Calculated properties

crystal & symmetry & functional & computed energy gap [eV] \\
\hline
ZnBe3O4 & I-42m & DFT (r2SCAN) & 5.16 \\